{"formula": "Ra4Ir2O9", "sg": "P-3m1", "case": "transition: Curie", "xc": "r2SCAN fit to orders", "mean-field Curie temperature by the fit to orders [K]": 594, "Curie-Weiss temperature by the fit to orders [K]": 594, "magnon bandwidth by the fit to orders [meV]": 250}